DFT results

At the PBEsol on HSE06 geometries level, an O vacancy with added F (charge +1; 2.6 Å into the amorphous In3GaZn2O8 from the interface; nearest its centre are F at 0.0 Å, In at 2.1 Å and In at 2.4 Å) in a stack of a-Al<sub>2</sub>O<sub>3</sub>/a-In<sub>3</sub>GaZn<sub>2</sub>O<sub>8</sub> stack (remark: atoms' shifts narrowly missed their lab check; one small model of the interface) shows a defect-induced O 1s core-level binding energy shift (initial-state approximation, mean of 2 atoms at 3.3 Å from the defect centre, higher-valued of 2 groups there) of 0.34 eV and a defect-induced initial-state O 1s CLS of a single atom at 3.6 Å from the centre of the defect of 0.29 eV.